Simulation summary

| compound | case | functional | bond distance of the new Sn-Ge bond in the product state [angstrom] | bond distance of the new N-Ge bond in the product state [angstrom] |
|---|---|---|---|---|
| adsorbate-free Ge(100) reconstructed p(2×2) with buckled dimers | reaction Sn(NMe2)4 → Sn(NMe2)3* + NMe2* (dissociative adsorption), surface cell area 1.28 nm² | r2SCAN+rVV10 | 2.62 | 1.87 |